compound & symmetry & system & theory & remark & result \\
\hline
Hg₄FeHf & F4̄3m & - & r2SCAN & - & magnetic moment per atom 0.35 μ_B/atom \\
Ba2WTiO6 & Fm-3m & on the lattice of Sr2WTiO6 & HSE06 & - & N(E) within ~0.2 eV of EF 0.234 states/eV per atom \\
Ta2SnO6 & C2/c & -4.5% biaxial strain in the (010) plane & r2SCAN & - & directionally averaged hole effective mass (harmonic mean) 0.998 mₑ; E_strained − E_unstrained 36.22 meV/atom; average in-plane stress (tensile positive) -10.30 GPa \\
NbReS₄ & R3m & in the ReVS₄ lattice & rev-vdW-DF2 & - & N(E) within ~0.2 eV of EF 0.682 states/eV per atom; spin polarization P close to the Fermi level 9.21 %; maximum site-projected spin moment 0.141 Bohr magnetons \\
SnNiCu₂O₄ & P2/m & collinear uudd ordering & HSE06 & - & maximum site-projected spin moment 1.701 Bohr magnetons; energy measured from the state obtained with initially parallel spins -1.510 meV per Ni atom \\
SnInAg & P4mm & at 4 gigapascals & LAK & - & calculated band gap 0.00 eV \\
HfRh2P2 & P-3m1 & - & r²SCAN+rVV10 & - & calculated band gap 0.00 eV \\
Al₃InP₂SbAs & Cm & - & r2SCAN & - & cell volume per atom 24.3 Å^3/atom \\
lithium ytterbium oxide & R3̄m & - & HSE06 & 4f levels left out & calculated band gap 6.32 eV \\
SnSrO₂Br₂ & P4mm & - & SCAN & - & calculated lowest direct bandgap 0.164 eV \\
PtNi₃Pd₈ & P1 & - & optPBE-vdW & - & N(E) within ~0.4 eV of EF 1.605 states/eV per atom; spin polarization P close to the Fermi level -40.54 %; maximum site-projected spin moment 0.882 Bohr magnetons \\
In4SbAs3Ge4S4 & R3m & - & MS0 & - & N(E) within ~0.4 eV of EF 0.056 states/eV per atom \\